Task: estimate the DFT (r2SCAN) result for La2Fe3Si5 [Ibam].
Answer: volume 16.7 Å^3/atom

Q: What does DFT (r2SCAN) give for Al1 C2 Hf4 Zn1 [P6̄m2]?
A: The reflectivity (450 nm) is 39 %, the reflectivity (550 nm) is 39 %, the reflectivity (633 nm) is 50 % and the reflectivity (650 nm) is 52 %.

Q: What does DFT (r2SCAN) give for ZrTi5Fe6 [Cmmm]?
A: The ħω_p is 3.37 eV, the root-mean-square Fermi velocity is 5.29 ×10⁵ m/s, the resistivity–mean free path product (ρλ) is 24.1 ×10⁻¹⁶ Ω m², the plasma frequency along the direction where it is lowest is 3.12 eV, the ħω_p (max) is 3.52 eV and the best-axis ρλ is 22.3 ×10⁻¹⁶ Ω m².

Q: What does DFT (r2SCAN) give for Ce1 Ge1 Ti1 [P4/nmm]?
A: The shortest Ti–Ge distance is 2.72 angstrom and the shortest Ce–Ge distance is 3.09 angstrom.

Task: estimate the r2SCAN shifted to the HSE06 gap result for Mg2 N4 Sc1 U1 [P2/m].
Answer: calculated absorption threshold measured from the band-gap energy 0.16 eV, photon energy at which the direct absorption coefficient reaches 10 μm⁻¹ 3.15 eV, direct optical absorption coefficient α at λ = 589 nm 0.00 per μm and maximum theoretical PV efficiency for a 0.5-micrometer-thick absorber (direct absorption only) 6.7 %

Task: estimate the DFT (r2SCAN) result for Au4 Nb5 Pd1 [P4/mmm].
Answer: volume 17.1 Å^3/atom

Task: estimate the r2SCAN+rVV10 shifted to the HSE06 gap result for C₇H₅BrO₂ [P2₁/c].
Answer: long-wavelength refractive index 1.89, electronic part of the relative permittivity (εel) 3.57, refractive index at a wavelength of 589 nm 1.97, Δn (long-wavelength limit) 0.310, birefringence at 589 nm 0.344 and V-number 12

Q: What does DFT (r2SCAN) give for the 119Sn Mössbauer effect in Ca1 Ru1 Sn2 [Cmcm]?
A: The δIS (Sn, rel. to CaSnO₃ or SnO₂) is 1.81 mm/s, the Sn quadrupole splitting is -1.38 mm/s, the principal component of the electric field gradient at the tin site is 16.6 ×10²¹ V/m² and the Sn-site field-gradient asymmetry parameter is 0.17.

Task: estimate the DFT (r2SCAN) result for Pd6SbTe2 [I4mm].
Answer: Re εr at 633 nm wavelength -8.3 and imaginary permittivity ε″ at 633 nm 17

Q: What does r2SCAN+rVV10 give for As2 Ba3 Na3 Sb1 [P6̄2m]?
A: The mean atoms-in-molecules (AIM) charge on Na is 0.77 e, the mean atoms-in-molecules (AIM) charge on Ba is 1.24 e, the mean atoms-in-molecules (AIM) charge on Sb is -2.07 e and the mean atoms-in-molecules (AIM) charge on As is -1.99 e.

Q: What does DFT (r2SCAN) give for Ge2 Sr3 Zn4 [C2/m]?
A: The shortest Zn–Ge distance is 2.52 angstrom, the shortest Sr–Ge distance is 3.32 angstrom and the shortest Sr–Zn distance is 3.33 angstrom.

Task: estimate the r2SCAN+rVV10 result for As2 Ca1 I8 [P1̄].
Answer: As 4s orbital occupancy per atom 1.9, occupied As 4s band centre relative to the VBM -10.15 eV, As 4p orbital occupancy per atom 2.8, I 5p orbital occupancy per atom 5.2 and occupied I 5p band centre relative to the VBM -1.40 eV

Q: What does r2SCAN+rVV10 give for Ag1 At4 Li3 [I4̄2m]?
A: The energy separation between the two highest valence bands is 0.00 eV.

Q: What does r2SCAN+U shifted to the HSE06 gap give for Cr1 Fe3 O24 P6 V2 [P1]?
A: The photon energy at which the direct absorption coefficient reaches 1 μm⁻¹ is 3.25 eV, the calculated absorption threshold measured from the band-gap energy is 0.14 eV, the photon energy at which the direct absorption coefficient reaches 10 μm⁻¹ is 4.40 eV, the direct optical absorption coefficient α at λ = 589 nm is 0.00 per μm and the maximum theoretical PV efficiency for a 0.5-micrometer-thick absorber (direct absorption only) is 1.1 %.

Task: estimate the DFT (r2SCAN) result for Ag2 Al2 Ca1 Mg1 [P3̄m1].
Answer: shortest Ag–Al distance 2.60 angstrom, shortest Mg–Ag distance 2.95 angstrom and shortest Ca–Al distance 3.36 angstrom

Task: estimate the r2SCAN+U result for Nb2 O7 U1 [Cmcm].
Answer: magnitude of the U spin magnetic moment with spin-orbit coupling 1.53 μ_B and net spin magnetisation including spin-orbit coupling 1.87 μB per formula unit